DFT results

a-Ga2O3:O_i, at a site where it rests at charge 0 as a peroxide ion, with O bonded to Ga at 1.93 Å, Ga at 1.95 Å, and O bonded to Ga at 1.93 Å, Fermi level at the conduction band minimum, against ½O2 / HISS (remark: a learned potential made the glass; not checked against measurements, and a related check on crystals missed; one site in one model) / E_f (q = 0) 0.97 eV / E_f (q = -2) -2.29 eV
Nb4N5 in No. 87 / RPBE//rev-vdW-DF2 (remark: not checked against measurements) / enthalpy of formation -0.9 eV per atom
gas-phase reaction ScCp2(NEtMe) → ScCp2 + NEtMe / ωB97M(2)//PBE0-D3(BJ) (remark: not checked against measurements) / bond-breaking enthalpy at 298 K 327.9 kJ mol⁻¹
gas-phase dissociative electron attachment e⁻ + BMe2I → BMeI⁻ + CH3 / PBE0-D3(BJ)//ωB97X-D3(BJ) (remark: not checked against measurements) / Eth (thermochemical, 0 K) 3.49 eV
glassy SiO2, one H2O molecule, at the bottleneck of one simulation cell, within a ring of 11 Si and 11 O, centered 2.18 Å from the nearest atom of the unperturbed glass, shortest contact H···O 1.71 Å / r²SCAN+rVV10 (remark: a learned potential made the glass; a lower path may be missing; the top is approximate, as no saddle converged) / jump length across the barrier 4.1 Å / maximum net displacement of a glass atom in the jump over the barrier 0.3 Å / migration energy Em for that individual jump from its shallower side, computed with coarser settings 0.28 eV / energy barrier for that single jump from its lower-energy side at coarser settings 0.59 eV
ordered Hf0.5Zr0.5O2 in No. 4, Ga substituting for Hf (GaHf), ordered structure, atoms exchanged with the bulk elements / r²SCAN with HSE06 band edges (remark: not checked against measurements) / formation energy for EF in the middle of the band gap 6.20 eV / lowest-formation-energy charge state at midgap -1 e
zinc-blende GaP in No. 216, interstitial Mg atom (Mg_i) / HSE06 hybrid DFT (remark: a lower state may be missing; this method missed its lab check) / (2+/0) defect level above the top of the valence band 1.78 eV / (2+/0) defect level below the bottom of the conduction band 0.48 eV
amorphous Al2O3 with 7.2 OH/nm², reaction O-H* + MoO2Cl2 → O-MoO2Cl* + HCl at a full inhibitor layer of (diethylamino)trimethylsilane (bound by SiMe3(NEt2) + H* → SiC3H9* + C4H11N; 2.7 per nm²), less one molecule per cell,, 10 Pa gas pressure, 1.11 nm² cell / transition-state theory on r²SCAN+rVV10 (remark: not checked against measurements; one patch of a glass that a learned potential made; the slab has a lower form; with estimated vibrations) / lg(k_des/s⁻¹) for gaseous product desorption, T = 400 °C 12.8 / log10 γ (γ = reaction probability per collision) at 400 °C -4.1
rutile TiO2 with 1 Si for Ti in 8 formula units, (001) film at +2% biaxial strain, space group C2 / r²SCAN+rVV10 (remark: not checked against measurements) / calculated band gap Eg 2.4 eV
(110) NiAl surface in No. 221, 16.2 Å thick slab, relaxed (1×1) surface cell, cleaved between planes 2.02 Å apart, both surfaces terminated by Ni and Al, Al atom 2.09 Å below the topmost atom / r2SCAN meta-GGA / out-of-plane displacement Δz from the bulk site (positive outward) 0.01 Å / magnitude of the lateral shift from the unrelaxed bulk position 0.00 Å / q_Bader 1.90 e / d_min(Al-Ni) 2.39 Å
Re single atom on pristine 1H-phase MoSe2 monolayer, free-standing, adsorption site, 81-atom periodic sheet / r²SCAN+rVV10 / HOMO energy relative to the vacuum level on the atom's side -4.91 eV / LUMO energy relative to the vacuum level on the atom's side -4.20 eV
an O vacancy in amorphous In-Ga-Zn oxide (In:Ga:Zn = 2:1:1), 171-atom sample no. 7 / HSE06 + transition-state theory with r²SCAN prefactors (remark: a learned potential made the glass; not checked against measurements; corrected for the glass's own relaxation) / base-10 logarithm of the defect diffusivity in cm²/s at 100 °C, Fermi energy at the conduction band edge, with trapping at charge 0 -18.5 / base-10 logarithm of the defect diffusivity in cm²/s at 200 °C, Fermi energy at the conduction band edge, with trapping at charge 0 -14.9 / base-10 logarithm of the defect diffusivity in cm²/s at 300 °C, Fermi energy at the conduction band edge, with trapping at charge 0 -12.5 / base-10 logarithm of the defect diffusivity in cm²/s at 400 °C, Fermi energy at the conduction band edge, with trapping at charge 0 -10.9
the reaction SiH3Cl* → SiH3* + Cl* on Ni/Si-terminated NiSi(010) (axes b < a < c) / harmonic transition-state theory on optB88-vdW//rev-vdW-DF2 (remark: the same calculation in rev-vdW-DF2 missed its lab check on barriers) / log10 kf(200 °C) in s⁻¹ 9.7 / log10 kf(300 °C) in s⁻¹ 10.2 / log10 kf(400 °C) in s⁻¹ 10.5 / log10 of the reactive sticking probability at 300 °C -0.1
a-InGaZnO (In:Ga:Zn = 10:1:1), In atom (neighbours O at 2.10, 2.11, 2.11 and 2.22 Å; H at 1.97 Å; nearest metal In at 3.24 Å; 1.97 Å from the defect) at an O vacancy holding one H (charge -1; as H on metal; the missing O was bonded to 3 In; nearest metals In at 2.1 Å, In at 2.2 Å, In at 2.4 Å, Ga at 2.9 Å and In at 3.5 Å) / r2SCAN meta-GGA (remark: not checked against measurements; a learned potential made the glass; it may ionize in a larger cell; metals trap two of the electrons, and in HSE06 such forms are almost never as stable as charge +1; includes a lasting rearrangement of the glass; without the cell's charged background, about 0.2 eV higher per unit of positive charge; with the core hole its sign may differ) / ΔEB(In 1s, initial state) with respect to the pristine-film In average 0.31 eV / initial-state contribution to the In 1s binding energy shift, referenced to the same atom with no defect present 0.10 eV
oxidative addition reaction IrCl3 + H2 → IrH2Cl3 in the gas phase / PBE0-D3(BJ) on a saddle from the learned potential OrbMol-v2 (remark: not checked against measurements; DFT didn't confirm this saddle; strong spin-orbit coupling is left out) / electronic energy of the transition state for step 1 of 2 on the singlet pathway relative to the separated reactants 21.3 kJ mol⁻¹
amorphous HfO2 with 6.7 OH/nm², reaction O-H* + Hf(MeCp)2Me(OMe) → O-Hf(MeCp)2Me* + MeOH (Hf(MeCp)2Me(OMe) = methoxo(methyl)bis(methylcyclopentadienyl)hafnium) at a full inhibitor layer of bis(dimethylamino)dimethylsilane (bound by SiMe2(NMe2)2 + H* → SiC4H12N* + C2H7N; 1.7 per nm²), 10 Pa gas pressure, 1.19 nm² cell / transition-state theory on HSE06-D3(BJ)//r²SCAN+rVV10 (remark: not checked against measurements; a product has no bond to the surface, and might desorb; a surface atom is drawn up, over an unknown barrier; from a constrained structure, not a true saddle; one patch of a glass that a learned potential made; with estimated vibrations) / base-10 logarithm of the per-site net rate in s⁻¹ at 150 °C, assuming no competing reactions -18.2 / base-10 logarithm of the per-site net rate in s⁻¹ at 250 °C, assuming no competing reactions -15.5 / base-10 logarithm of the per-site net rate in s⁻¹ at 350 °C, assuming no competing reactions -13.7